TaSiC₂ (R3m) by PBEsol → unit-cell edge length a 3.188 Å, lattice constant c 16.56 Å
Hf2PtS2Se4 (P3m1) by rev-vdW-DF2 → unit-cell edge length a 3.685 Å, lattice constant c 17.43 Å
Ti₈N₅ (P4̄m2), O_N (site 2 of 4), 1/10 substitution by r2SCAN → unit-cell edge length a 4.192 Å, lattice constant c 8.568 Å, mean dopant–neighbour distance over the 6 closest atoms 2.124 Å, change in cell volume per atom -0.117 %
In₂Ga₃AlN₆ (P3m1), Cd_Ga (site 2 of 3), with 16.7% cadmium by PBEsol → unit-cell edge length a 3.291 Å, lattice constant c 16.48 Å, mean dopant–neighbour distance over the 4 closest atoms 2.191 Å, change in cell volume per atom 2.748 %
WMo2ReS8 (Pmm2), Fe substituting for Mo (site 2 of 2), 1 in 4 by PBE+D3(BJ) → unit-cell edge length a 3.153 Å, unit-cell edge length b 11.91 Å, lattice constant c 5.444 Å, mean dopant–neighbour distance over the 6 closest atoms 2.339 Å, change in cell volume per atom -1.024 %
rutile SnO₂ (P4₂/mnm), +3% biaxial strain in the (001) plane by LDA → unit-cell edge length a 4.872 Å, lattice constant c 3.131 Å [experimental value: unstrained SnO2 (tetragonal, P42/mnm): a = 4.738, c = 3.187 Å]
TiSi (Cmmm) by PBE → unit-cell edge length a 3.636 Å, unit-cell edge length b 4.219 Å, lattice constant c 3.812 Å
B₂NAs (C2/m), C_N, with 12.5% carbon by PBE → unit-cell edge length a 12.46 Å, unit-cell edge length b 2.713 Å, lattice constant c 5.405 Å, mean dopant–neighbour distance over the 3 closest atoms 1.556 Å, change in cell volume per atom -1.162 %
CdBiO₂Cl, isolated sheet by PBEsol → unit-cell edge length a 4.242 Å, unit-cell edge length b 7.461 Å, distance between the outermost atomic planes 5.955 Å
Mg₃InGaO₆ (R3m) by PBEsol → unit-cell edge length a 3.327 Å, lattice constant c 40.63 Å
ordered Hf₀.₂Zr₀.₈N (I4/m) by PBE → unit-cell edge length a 7.252 Å, lattice constant c 4.580 Å
Ca3Hf3Sn2C2 (P-4m2), Ta substituting for Hf (site 1 of 2), 8.33% Ta by r2SCAN → unit-cell edge length a 4.684 Å, lattice constant c 9.378 Å, mean dopant–neighbour distance over the 2 closest atoms 2.416 Å, change in cell volume per atom -0.420 %
CdI2-type HfSe₂, Lu_Hf, 1/9 substitution by PBE+D3(BJ) → unit-cell edge length a 3.738 Å, lattice constant c 6.032 Å, mean dopant–neighbour distance over the 6 closest atoms 2.754 Å, change in cell volume per atom 0.118 %
Li₄NiHg₂Sn (R3m), Cu_Ni, 1/4 substitution by PBEsol → unit-cell edge length a 4.470 Å, lattice constant c 22.46 Å, mean dopant–neighbour distance over the 8 closest atoms 2.699 Å, change in cell volume per atom 0.684 %
ordered In₀.₈Al₀.₂As (Cm) by PBEsol → unit-cell edge length a 7.333 Å, unit-cell edge length b 4.272 Å, lattice constant c 17.52 Å, density 5.257 g cm⁻³, mean NN distance 2.580 Å, average distance between Al and its 4 nearest neighbours 2.528 Å
Hf₃ZrSSe₇ (Cm) by PBE+D3(BJ) → unit-cell edge length a 12.09 Å, unit-cell edge length b 7.411 Å, lattice constant c 8.816 Å, density 6.997 g cm⁻³, mean NN distance 2.624 Å, lattice parameter β (conventional cell) 133.3 degrees
SrTiO₃ (P4mm) by PBE → unit-cell edge length a 3.933 Å, lattice constant c 3.983 Å, density 4.946 g cm⁻³, mean NN distance 2.078 Å, average distance between Sr and its 12 nearest neighbours 2.794 Å [experimental value: SrTiO3 (cubic perovskite, Pm-3m): density = 5.116 g/cm³ (X-ray density)]
cubic BaF2 (Fm-3m), Cs substituting for Ba, 25% Cs by PBE → unit-cell edge length a 6.398 Å, mean dopant–neighbour distance over the 8 closest atoms 2.919 Å, change in cell volume per atom 6.307 %
WMn2B4 (Immm) by PBE → unit-cell edge length a 3.015 Å, unit-cell edge length b 3.090 Å, lattice constant c 12.84 Å, density 9.358 g cm⁻³, mean NN distance 1.968 Å, closest atom–atom distance 1.794 Å
Si₂GeN₄ (P2₁/m), S_N (site 2 of 4), with 6.25% sulfur by PBE → unit-cell edge length a 8.013 Å, unit-cell edge length b 3.045 Å, lattice constant c 7.875 Å, mean dopant–neighbour distance over the 3 closest atoms 2.235 Å, change in cell volume per atom 5.396 %
AlBAs₂ (R3m) by LDA → unit-cell edge length a 3.647 Å, lattice constant c 18.47 Å
PtGe₂ (Pnnm), Ga_Ge, biaxial ε_∥ = +1% on (100), 6.25% Ga by PBE → unit-cell edge length a 5.790 Å, unit-cell edge length b 6.344 Å, lattice constant c 3.009 Å, mean dopant–neighbour distance over the 4 closest atoms 2.591 Å, change in cell volume per atom 0.385 %
In2SbBi (P4mm) by PBE+D3(BJ) → unit-cell edge length a 4.892 Å, lattice constant c 14.27 Å, density 8.173 g cm⁻³, mean NN distance 3.068 Å, average interlayer spacing 14.27 Å
Ge₃SSeTe (Cm) by PBE → unit-cell edge length a 7.409 Å, unit-cell edge length b 4.015 Å, lattice constant c 9.789 Å